First-principles data

r2SCAN molecular dynamics run on bare Pt(111), one impact of a neutral 14.3 eV Xe atom, incident at 45° from the normal, on a line that passes 1.61 Å from Pt at the top and 0.84 Å from Pt at the top, slab at 0 K, depths below the host's highest atom, negative above it (remark: one trajectory, not a mean) finished: E_kin,slab(t = 77.3 fs) = 0.63 eV, E_kin,slab(t = 91.3 fs) = 2.39 eV, E_kin,slab(t = 144.9 fs) = 2.31 eV, E_kin,slab(t = 196.9 fs) = 1.72 eV, E_kin,slab(t = 231.3 fs) = 1.75 eV, E_kin,slab(t = 283 fs) = 2.07 eV